Within r2SCAN meta-GGA, tetragonal CaFe₄B₄ (P4₂/n, No. 86) is found to have a plasma frequency of 0.73 eV, a rms Fermi velocity of 1.36 ×10⁵ m/s, a resistivity times mean free path of 137 ×10⁻¹⁶ Ω m², a lowest plasma frequency of 0.61 eV, a highest plasma frequency of 0.93 eV and a resistivity times mean free path along best axis of 93.7 ×10⁻¹⁶ Ω m².
orthorhombic CsLiTiF₆ (Pbcn, No. 60) was studied in r2SCAN meta-GGA, where its electrons per atom (filled shells, Cs 5p) equals 6.0, its band centre from the valence band top (filled shells, Cs 5p) equals -3.61 eV, its electrons per atom (filled shells, Ti 3d) equals 1.7, its band centre from the valence band top (filled shells, Ti 3d) equals -2.41 eV, its electrons per atom (filled shells, F 2p) equals 5.6 and its band centre from the valence band top (filled shells, F 2p) equals -1.24 eV.
Mg3ZrCo8 (R3m) was studied in r2SCAN meta-GGA, where its formation energy equals -0.1 eV/atom.
orthorhombic Pd₅Pt₆Ag (Immm, No. 71) was studied in r2SCAN meta-GGA (remark: metallic, and in good metals electrons carry most of the heat), where its bulk over shear modulus equals 3.79, its longitudinal sound speed equals 4.19 km/s, its transverse sound speed equals 1.85 km/s, its mean sound speed equals 2.09 km/s, its Debye temperature equals 251 K and its minimum lattice thermal conductivity equals 0.71 W/(m K).